DFT results

Ru2 V5 W1 (I4/mmm); r²SCAN; avg. Im ε_inter for λ from 800 to 2500 nm: 51
In1 Rh5 Ti4 (P4/mmm); r²SCAN; avg. Im ε_inter for λ from 800 to 2500 nm: 36
Ni1 Pt1 Rh1 Ti1 (Pmmm); r²SCAN; avg. Im ε_inter for λ from 800 to 2500 nm: 28
Nb1 Zn2 Zr3 (P4/mmm); r²SCAN; avg. Im ε_inter for λ from 800 to 2500 nm: 34